{"formula": "tetragonal Mn2FeAl3", "sg": "P4/mmm, No. 123", "xc": "SevenNet-l3i5 (machine-learned potential)", "formation energy [eV per atom]": -0.34}
{"formula": "tetragonal Fe4TiSi3", "sg": "P4/mmm, No. 123", "xc": "TPSS", "remark": "doubtful: it includes the strain energy of another functional's geometry", "formation energy [eV per atom]": -0.70}
{"formula": "WNi3AlGa", "sg": "P4mm", "xc": "PBEsol", "formation energy [eV per atom]": -0.35}
{"formula": "rhombohedral Cd3MnTe4", "sg": "R3m, No. 160", "case": "spins ferromagnetic", "xc": "SCAN", "remark": "doubtful: it includes the strain energy of another functional's geometry", "formation energy [eV per atom]": -0.47}
{"formula": "trigonal BaScO6I", "sg": "P312, No. 149", "xc": "SevenNet-0 (machine-learned potential)", "formation energy [eV per atom]": -2.01}
{"formula": "orthorhombic VRuPdSi3", "sg": "Pmm2, No. 25", "xc": "r2SCAN", "formation energy [eV per atom]": -0.31}
{"formula": "monoclinic YAuGa", "sg": "C2/m, No. 12", "xc": "r2SCAN+rVV10", "formation energy [eV per atom]": -0.90}
{"formula": "In3TiSn2O6", "sg": "C2/m", "xc": "r2SCAN", "formation energy [eV per atom]": -1.55}
{"formula": "trigonal CsKGe2Bi2", "sg": "P3m1, No. 156", "xc": "PBEsol", "formation energy [eV per atom]": -0.18}
{"formula": "trigonal MoTiSiC3", "sg": "P3m1, No. 156", "xc": "RPA@PBEsol", "remark": "doubtful: it includes the strain energy of another functional's geometry", "formation energy [eV per atom]": 0.16}
{"formula": "C9H10As2", "sg": "P21", "xc": "r2SCAN+D3(BJ)", "formation energy [eV per atom]": 0.13}
{"formula": "orthorhombic Ba2AgPd3Zn4", "sg": "C222, No. 21", "xc": "r2SCAN+SOC", "remark": "doubtful: it includes the strain energy of another functional's geometry", "formation energy [eV per atom]": -0.44}